DFT results

We ran PBEsol on In3AlP2As2 (Cm) (on the lattice of Ga3AlP2As2) and found that its computed minimum direct band gap is 1.438 eV.